According to r²SCAN with HSE06 band edges, a thulium-on-actinium antisite defect in TmAcWO₆ (space group P312, trigonal) has a non-4f unpaired-electron count for net charge +3 of 1, a non-4f unpaired-electron count for net charge +2 of 0.00, a non-4f unpaired-electron count for net charge +1 of 1 and a non-4f unpaired-electron count for net charge 0 of 0.00. According to r²SCAN with HSE06 band edges, substitutional terbium on the silver site in AgCu₂PSe₄ (space group I4̄2m, tetragonal) (remark: further charges may be stable) has a non-4f unpaired-electron count for net charge +2 of 0.00, a non-4f unpaired-electron count for net charge +1 of 1 and a non-4f unpaired-electron count for net charge 0 of 0.00. According to r²SCAN with HSE06 band edges, substitutional zirconium on the neodymium site in Ruddlesden–Popper Nd₂Ti₂O₅S₂ (remark: further charges may be stable) has a non-4f unpaired-electron count for net charge +1 of 0.00 and a non-4f unpaired-electron count for net charge 0 of 1. According to r²SCAN with HSE06 band edges, a vacant samarium site in BaSm₂PtO₅ (space group P4/mbm, tetragonal) (remark: further charges may be stable) has a non-4f unpaired-electron count for net charge -2 of 1 and a non-4f unpaired-electron count for net charge -3 of 0.00. At the r²SCAN with HSE06 band edges level, a molybdenum-on-samarium antisite defect in RbSmMo₂O₈ (space group Pbcn, orthorhombic) shows a non-4f unpaired-electron count for net charge +3 of 0.00, a non-4f unpaired-electron count for net charge +2 of 1, a non-4f unpaired-electron count for net charge +1 of 2, a non-4f unpaired-electron count for net charge 0 of 3 and a non-4f unpaired-electron count for net charge -1 of 2. At the r²SCAN with HSE06 band edges level, Pm on Ti's site in TiGeO4 (space group P21/c) (remark: further charges may be stable) shows a non-4f unpaired-electron count for net charge 0 of 1 and a non-4f unpaired-electron count for net charge -1 of 0.00. At the r²SCAN with HSE06 band edges level, Pm on Sr's site in Sr6ZrO8 (space group Fm-3m) (remark: further charges may be stable) shows a non-4f unpaired-electron count for net charge +1 of 0.00 and a non-4f unpaired-electron count for net charge 0 of 1. According to r²SCAN with HSE06 band edges, the thulium self-interstitial in LaTmO₃ (space group Pnma, orthorhombic) has a non-4f unpaired-electron count for net charge +3 of 0.00, a non-4f unpaired-electron count for net charge +2 of 1 and a non-4f unpaired-electron count for net charge 0 of 1. At the r²SCAN with HSE06 band edges level, Gd on Bi's site in Bi2Mg4O9 (space group P-3c1) (remark: further charges may be stable) shows a non-4f unpaired-electron count for net charge 0 of 2, a non-4f unpaired-electron count for net charge -1 of 1 and a non-4f unpaired-electron count for net charge -2 of 0.00. According to r²SCAN with HSE06 band edges, substitutional terbium on the calcium site in orthorhombic CaSiN₂ (direct coordinates 0.15 0.23 0.19, Wyckoff symbol 8c) (remark: further charges may be stable) has a non-4f unpaired-electron count for net charge +1 of 0.00 and a non-4f unpaired-electron count for net charge 0 of 1. According to r²SCAN+rVV10 with HSE06 band edges, substitutional gadolinium on the magnesium site in ordered MgTe₀.₅Se₀.₅ (space group P3m1, trigonal) (Wyckoff position 1a (0, 0, 0)) (remark: further charges may be stable) has a non-4f unpaired-electron count for net charge +1 of 0.00 and a non-4f unpaired-electron count for net charge 0 of 1. At the r²SCAN with HSE06 band edges level, a molybdenum-on-neodymium antisite defect in NdMoO₄Br (space group P1̄, triclinic) (on the 2i (0.1, 0.36, 0.23) site) (remark: further charges may be stable) shows a non-4f unpaired-electron count for net charge +3 of 0.00, a non-4f unpaired-electron count for net charge +2 of 1, a non-4f unpaired-electron count for net charge +1 of 2, a non-4f unpaired-electron count for net charge 0 of 3 and a non-4f unpaired-electron count for net charge -1 of 4. At the r²SCAN with HSE06 band edges level, Pr on Ca's site in Ca3Al2Si3O12 (space group Ia-3d) shows a non-4f unpaired-electron count for net charge +1 of 0.00, a non-4f unpaired-electron count for net charge 0 of 1 and a non-4f unpaired-electron count for net charge -1 of 0.00. At the r²SCAN with HSE06 band edges level, Pr on Sr's site in Sr2MgMoO6 (space group I4/m) (remark: further charges may be stable; Its formation energy is below zero at every Fermi level, so either the crystal takes up this defect in bulk, or a competing phase that would limit it isn't listed) shows a non-4f unpaired-electron count for net charge +1 of 0.00 and a non-4f unpaired-electron count for net charge 0 of 1. According to r²SCAN with HSE06 band edges, substitutional dysprosium on the silver site in Ag₂MgSiS₄ (space group I4̄, tetragonal) (direct coordinates 0 0.5 0.25, Wyckoff symbol 2c) (remark: further charges may be stable) has a non-4f unpaired-electron count for net charge +2 of 0.00, a non-4f unpaired-electron count for net charge +1 of 1 and a non-4f unpaired-electron count for net charge 0 of 0.00. According to r²SCAN with HSE06 band edges, a vacant dysprosium site in DyNbO₄ (space group I4₁/a, tetragonal) (remark: further charges may be stable) has a non-4f unpaired-electron count for net charge +3 of 0.00, a non-4f unpaired-electron count for net charge +2 of 1, a non-4f unpaired-electron count for net charge +1 of 0.00, a non-4f unpaired-electron count for net charge -1 of 0.00, a non-4f unpaired-electron count for net charge -2 of 1 and a non-4f unpaired-electron count for net charge -3 of 0.00. According to r²SCAN with HSE06 band edges, Hf on Er's site in ErPO4 (space group I41/amd) has a non-4f unpaired-electron count for net charge +1 of 0.00, a non-4f unpaired-electron count for net charge 0 of 1, a non-4f unpaired-electron count for net charge -1 of 0.00, a non-4f unpaired-electron count for net charge -2 of 1 and a non-4f unpaired-electron count for net charge -3 of 0.00. According to r²SCAN with HSE06 band edges, substitutional terbium on the sodium site in NaLaGa₄S₈ (space group Fddd, orthorhombic) (remark: further charges may be stable) has a non-4f unpaired-electron count for net charge +2 of 0.00 and a non-4f unpaired-electron count for net charge +1 of 1. At the r²SCAN with HSE06 band edges level, a copper-on-terbium antisite defect in Tb₃CuSiSe₇ (space group P6₃, hexagonal) (remark: further charges may be stable) shows a non-4f unpaired-electron count for net charge 0 of 0.00, a non-4f unpaired-electron count for net charge -1 of 1 and a non-4f unpaired-electron count for net charge -2 of 0.00. According to r²SCAN with HSE06 band edges, substitutional samarium on the calcium site in Ca₂Al₂Sn₂O₉ (space group Pbcn, orthorhombic) (remark: further charges may be stable) has a non-4f unpaired-electron count for net charge +1 of 0.00 and a non-4f unpaired-electron count for net charge 0 of 1. At the r²SCAN with HSE06 band edges level, substitutional gadolinium on the silver site in kesterite Ag₂ZnSnS₄ (direct coordinates 0 0.5 0.25, Wyckoff symbol 2c) shows a non-4f unpaired-electron count for net charge +2 of 0.00, a non-4f unpaired-electron count for net charge +1 of 1 and a non-4f unpaired-electron count for net charge 0 of 0.00. According to r²SCAN with HSE06 band edges, substitutional erbium on the zinc site in Zn₃BeS₄ (space group I4̄2m, tetragonal) (Wyckoff position 2a (0, 0, 0)) has a non-4f unpaired-electron count for net charge +1 of 0.00, a non-4f unpaired-electron count for net charge 0 of 1 and a non-4f unpaired-electron count for net charge -1 of 0.00. At the r²SCAN+rVV10 with HSE06 band edges level, substitutional zirconium on the neodymium site in Na₃NdSc₂Te₆ (space group C2/m, monoclinic) shows a non-4f unpaired-electron count for net charge +1 of 0.00, a non-4f unpaired-electron count for net charge 0 of 1 and a non-4f unpaired-electron count for net charge -1 of 2. At the r²SCAN+rVV10 with HSE06 band edges level, a cesium-on-thulium antisite defect in CsTmS₂ (space group R3̄m, rhombohedral) (remark: further charges may be stable) shows a non-4f unpaired-electron count for net charge -1 of 1 and a non-4f unpaired-electron count for net charge -2 of 0.00. At the r²SCAN+rVV10 with HSE06 band edges level, substitutional promethium on the magnesium site in ordered MgBr₀.₅Cl₁.₅ (space group R3̄m, rhombohedral) (Wyckoff position 3a (0, 0, 0)) shows a non-4f unpaired-electron count for net charge +1 of 0.00 and a non-4f unpaired-electron count for net charge 0 of 1. At the r²SCAN with HSE06 band edges level, substitutional promethium on the dysprosium site in cubic Dy₂O₃ (24d site (0.28, 0, 0.25)) shows a non-4f unpaired-electron count for net charge 0 of 0.00 and a non-4f unpaired-electron count for net charge -1 of 1. At the r²SCAN with HSE06 band edges level, Pm on Mg's site in α-Mg2V2O7 (space group P21/c) (site 4e at 0.31 0.11 0.18) (remark: further charges may be stable) shows a non-4f unpaired-electron count for net charge +1 of 0.00 and a non-4f unpaired-electron count for net charge 0 of 1. According to r²SCAN+rVV10 with HSE06 band edges, a cesium-on-thulium antisite defect in CsTmZnTe₃ (space group Cmcm, orthorhombic) (remark: further charges may be stable) has a non-4f unpaired-electron count for net charge -1 of 1 and a non-4f unpaired-electron count for net charge -2 of 0.00. At the r²SCAN with HSE06 band edges level, substitutional neodymium on the barium site in BaMg₃(CO₃)₄ (space group R32, rhombohedral) (remark: further charges may be stable) shows a non-4f unpaired-electron count for net charge +1 of 0.00, a non-4f unpaired-electron count for net charge -1 of 0.00, a non-4f unpaired-electron count for net charge -2 of 1 and a non-4f unpaired-electron count for net charge -3 of 0.00. At the r²SCAN with HSE06 band edges level, substitutional holmium on the lead site in pre-perovskite PbTiO₃ (remark: further charges may be stable) shows a non-4f unpaired-electron count for net charge +1 of 0.00 and a non-4f unpaired-electron count for net charge 0 of 1. According to r²SCAN+rVV10 with HSE06 band edges, Rb on Dy's site in RbDyS2 (space group R-3m) (remark: further charges may be stable) has a non-4f unpaired-electron count for net charge -1 of 1 and a non-4f unpaired-electron count for net charge -2 of 0.00. At the r²SCAN with HSE06 band edges level, substitutional erbium on the copper site in Rb₂Cu₂TiS₄ (space group P4₂/mcm, tetragonal) (remark: further charges may be stable) shows a non-4f unpaired-electron count for net charge +2 of 0.00 and a non-4f unpaired-electron count for net charge 0 of 2.